Computed values

Q: What does HSE06 give for the complex formed by B replacing C and P replacing Si in 4H-carborundum in P6$_3$mc, hexagonal (4H polytype, charge +1, spin 1/2, on the quasi-cubic site of C and the quasi-cubic site of Si, about C1 symmetry, nucleus: Si with 3 C at 1.87 to 1.91 Å and 1 B at 2.00 Å, 2.0 Å from the atom with the most spin) (remark: the isotropic part lacks core polarization)?
A: The Si-29 contact hyperfine constant is 1.86 MHz and the b(²⁹Si) (A∥ = a + 2b) is -13.4 MHz.